BaRhS2 (Cmcm, #63) by r2SCAN+rVV10 -> mean Bader effective charge Q_B of Ba 1.50 e, mean Bader effective charge Q_B of Rh 0.31 e, mean Bader effective charge Q_B of S -0.91 e
Zr4CN (I4_1md, #109) by r²SCAN -> volume-normalised absorption cross-section of a small spherical particle in water over 400–700 nm 16 μm²/μm³, volume-normalised absorption cross-section of a small spherical particle in water over 700–1350 nm 7.8 μm²/μm³
Ca3Cu2Ge4 (C2/m, #12) by r²SCAN -> C11 106 GPa, C12 54.6 GPa, C13 37.7 GPa, C22 137 GPa, C23 26.4 GPa, C33 115 GPa
Rb2K2HgBi2 (R-3m) by r2SCAN+rVV10 -> effective mass of conduction electrons within the a–b plane 0.27 m₀, m_e* along c 0.17 m₀
Tc(SO4)2 (C2/c, #15) by r2SCAN+rVV10 -> principal EFG component V_zz at the Tc site 4.46 ×10²¹ V/m², asymmetry parameter η of the Tc EFG tensor 0.25, Tc quadrupolar coupling magnitude 13.9 MHz, highest Tc NQR frequency 2.31 MHz, principal EFG component V_zz at the S site -5.30 ×10²¹ V/m², asymmetry parameter η of the S EFG tensor 0.14
YMnNiGe2 (I-4m2, #119) by r²SCAN -> calculated energy gap 0.00 eV
TbPtIn (P-62m) by r²SCAN -> mean Bader basin volume V_Bader of Tb 17.0 Å³, mean Bader basin volume V_Bader of Pt 27.1 Å³, mean Bader basin volume V_Bader of In 21.1 Å³
CsV2I8 (P-1, #2) by r2SCAN+U+rVV10 -> DOS at the Fermi level (SOC included) 0.60 per eV per atom